An ordered monolayer of the carboxylic acid C19H38O2 (R-COOH → RCOO* + H*, R = octadecyl, H* on a surface anion) on clean (110) facet of RuO2 (surface density 3.4 molecules per nm², 2 in each cell) was studied in rev-vdW-DF2 (remark: not checked against measurements; r2SCAN+rVV10's magnetism here may be an artefact), where its work function of the bare surface equals 5.68 eV.